First-principles data

According to rev-vdW-DF2, the reaction Pt(PF3)2* → Pt(PF3)* + PF3* on Si-terminated PtSi(011) (axes b < a < c) precovered with 10.1 Si per nm² (1.58 nm² cell) (remark: this method missed its lab check on clean surfaces' barriers) has an activation barrier from the adsorbed reactant of 0.49 eV and a reverse activation barrier from the separately adsorbed products of 0.25 eV.

According to optB88-vdW//rev-vdW-DF2, cyclo[CCCHCHCH]* -> CHCHCCCH* on Co/Si-terminated CoSi₂(110) (remark: the same calculation in rev-vdW-DF2 missed its lab check; the surface itself rearranges; the barrier may be far too high, as the path may not begin at the reactant's lowest pose) has an activation barrier from the adsorbed reactant of 2.11 eV.

At the RPBE//rev-vdW-DF2 level, Si₂H₆* → 2 SiH₃* on Br-precovered Mo(110) (3.6 Br/nm²) (1.12 nm² surface supercell) (remark: an adsorbate has partly split; it may split as it lands; the barrier may be far too high, as the path may not begin at the reactant's lowest pose; only an estimate, as no saddle converged) shows an activation barrier from the adsorbed reactant of 0.44 eV.

At the r2SCAN+rVV10//rev-vdW-DF2 level, the elementary step RhF₆* → RhF₅* + F* on the H-precovered (12.6 per nm²) Si-terminated RhSi(011) surface of MnP type, axes b < a < c (1.58 nm² surface supercell) (remark: the same calculation in rev-vdW-DF2 missed its lab check on clean surfaces' barriers; it may split as it lands) shows an activation barrier from the adsorbed reactant of 0.20 eV.

According to RPBE//rev-vdW-DF2, the reaction Co(acac)2* → Co(CH3C(O)CHC(CH2)O)(acac)* + H* on Co/Si-terminated CoSi(100) precovered with 10.2 H per nm² (1.56 nm² cell, acac: acetylacetonate) (remark: the reactant is unbound in this method, so this means little) has an activation barrier from the adsorbed reactant of 1.73 eV.

At the optB88-vdW//rev-vdW-DF2 level, decomposition of adsorbed AlH(CH₃)F to adsorbed AlHF and adsorbed CH₃ on Al/Ru-terminated RuAl(110) (remark: the same calculation in rev-vdW-DF2 missed its lab check; only an estimate, as no saddle converged) shows an activation barrier from the adsorbed reactant of 0.19 eV and an energy of the transition state relative to the gas-phase reactant of -2.53 eV.

According to r2SCAN+rVV10//rev-vdW-DF2, the H-transfer step from adsorbed CHCCHC to the Ir(100) surface, CHCCHC* → CCHCC* + H* (remark: the same calculation in rev-vdW-DF2 missed its lab check) has an activation barrier from the adsorbed reactant of 1.02 eV.

According to optB88-vdW//rev-vdW-DF2, the reaction CH3OH* → CH2OH* + H* on Ru(0001) precovered with 11.8 F per nm² (1.02 nm² cell) (remark: the same calculation in rev-vdW-DF2 missed its lab check on clean surfaces' barriers; the barrier may be too high, as the path starts above the reactants' lowest state) has an activation barrier from the adsorbed reactant of 1.60 eV and an energy of the transition state less that on the clean surface, both relative to the gas of 0.12 eV.

At the rev-vdW-DF2 level, SiI₂OH* → SiI₂* + OH* on Si-terminated Mo₅Si₃(110) (remark: this method missed its lab check) shows an activation barrier from the adsorbed reactant of 0.53 eV.

At the rev-vdW-DF2 level, the reaction CH2C(O)O* → CHC(O)O* + H* on Pt(111) (remark: this method missed its lab check) shows an activation barrier from the adsorbed reactant of 0.61 eV.

According to optB88-vdW//rev-vdW-DF2, AlH(CH₃)₂* dissociating to Al(CH₃)₂* + H* on Al/Sc-terminated Al₃Sc(111) at 2.5 Me-amd/nm² (2.03 nm² cell, Me-amd: N,N'-dimethylacetamidinate) (remark: the same calculation in rev-vdW-DF2 missed its lab check on clean surfaces' barriers) has an activation barrier from the adsorbed reactant of 0.08 eV, a reverse activation barrier from the separately adsorbed products of 0.31 eV and an energy of the transition state relative to the gas-phase reactant of -1.61 eV.

At the r2SCAN+rVV10//rev-vdW-DF2 level, the breakdown of the cyclopentadienyl complex Al(CH₃CH(CH₂)CH₃)2(Cp) into Al(CH₃CH(CH₂)CH₃)(Cp) and CH₃CH(CH₂)CH₃ (all adsorbed) on the aluminum/cobalt-terminated (110) face of CoAl (remark: the same calculation in rev-vdW-DF2 missed its lab check; an adsorbate's ring lies on the surface, and has nearly left its metal; the slab's lower magnetic state isn't used) shows an activation barrier from the adsorbed reactant of 0.36 eV.